Simulation summary

LDA gives monoclinic CaMg3PAsI2 (space group Pm) an energy relative to the composition-weighted average of Ca4PAsI2 and Mg4PAsI2 in their P2/m forms of -8.809 meV per atom.